r²SCAN+rVV10 gives the (010) Ba4Fe3Se10 surface (P21/c) (top layer Se, then half a plane of Fe, Se, Se, Ba, Ba and FeSe2, from the bulk band edges) an electron affinity of 4.3 eV. DD-RSH-CAM gives Ge on Mg's site in MgGeN2 (I-42d) (remark: further charges may be stable) a transition level (+2/0) above E_v of 3.90 eV and a transition level (+2/0) below E_c of 0.71 eV. r²SCAN with HSE06 band edges gives a lithium atom occupying a calcium lattice site (Li_Ca) in CaB2C2 (I4/mcm) (at the allowed chemical potentials that minimize its formation energy) a defect formation energy at the valence band maximum (q = 0) of 2.59 eV and a defect formation energy at the valence band maximum (q = -1) of 2.61 eV. HSE predicts that the (102) potassium hexafluoroniobate surface (P42/mcm) (top layer F, then F and F, from the bulk band edges) has a valence band maximum below the vacuum level of 11.2 eV. r²SCAN gives the (121) surface of Ba3Si2B6O16 (P-1) (ending in O over O and SiB2O5) a surface energy per unit area of 0.8 J/m^2. r²SCAN gives the (010) surface of Ba2Ta2O7 (Cmcm) (ending in 2 O over Ba, from the bulk band edges) an electron affinity of 3.8 eV. r²SCAN predicts that the (311) Sr2NiO4 surface (Fd-3m) (top layer 3 O, then Ni and, on the other side, top layer O, then Sr) has an azimuthally averaged mean surface stress (tensile > 0) of -0.6 N/m. r²SCAN gives the (0001) Y6IrO12 surface (R-3) (top layer 3 O, then 3 O and 3 Y) a Δz of surface O (positive away from the slab center) of -0.13 angstrom. r²SCAN predicts that the arsenic–vacancy complex (As_N–V_Ga) in wurtzite gallium nitride (remark: As_N–v_Ga can rearrange into a lower defect) has a double acceptor level (−1/−2) above E_v of 1.98 eV and a triple acceptor level (−2/−3) above E_v of 2.56 eV. r²SCAN predicts that a neutral palladium-site vacancy (V_Pd) in NiPd2Pt2 (I4/mmm) (Pd-rich conditions) has an unrelaxed formation energy E_f of 1.40 eV and a Δμ_tot of -0.2 Bohr magnetons. HSE predicts that As vacancy in BaSr2As2 (P-3m1) (remark: further charges may be stable) has a triple donor level (+3/+2) above E_v of 0.01 eV, a triple donor level (+3/+2) below E_c of 2.01 eV, a double donor level (+2/+1) above E_v of 0.94 eV and a double donor level (+2/+1) below E_c of 1.09 eV. r²SCAN+rVV10 gives an excess electron self-trapped as a small polaron in Ca2AuSb (Fm-3m) (remark: no self-trapped carrier was found) a self-trapping energy of 0.00 eV. r²SCAN predicts that an excess electron self-trapped as a small polaron in Y6WO12 (R-3) has a self-trapping energy of 0.87 eV, a level position below the CBM of 1.84 eV and a lattice distortion energy of 0.97 eV. r²SCAN+rVV10 with HSE06 band edges gives a vanadium atom occupying a magnesium lattice site in MgCdSe2 (P-4m2) an emission bandwidth at 300 K for hole capture by a center of charge 0 of 0.37 eV. r²SCAN+rVV10 with HSE06 band edges predicts that Mo on Zr's site in ZrMo2O8 (C2/m) has an emission bandwidth at 300 K for hole capture by a center of charge +1 of 0.60 eV. r²SCAN gives the (0001) D019 Mg3Sn surface (top layer Mg3Sn, then Mg3Sn) an electron work function of 3.7 eV.